First-principles data

Task: estimate the PET-MAD-S 1.6 (machine-learned potential) result for tetragonal KAuSe₂ (P4/mbm) ((100)-plane biaxial strain: -3%).
Answer: lowest optical phonon at the zone centre (negative if imaginary) 15.34 cm⁻¹

Task: estimate the DFT-r2SCAN result for monoclinic Mg₂CdZnSe₂S₂ (C2) (remark: without LO-TO splitting).
Answer: top optical phonon 342 cm-1

Task: estimate the PET-OMAD-S (machine-learned potential) result for Sc3CPb (Pm-3m).
Answer: volume 18 Å³/atom

Task: estimate the PBEsol+SOC result for cubic IrCu (Pm3̄m).
Answer: density of states within about 0.2 eV of the Fermi level 1.690 states/eV per atom